Simulation summary

[DFT-r2SCAN] (001) tetragonal Ni12P5 surface, no spin: surface energy = 1.55 J/m2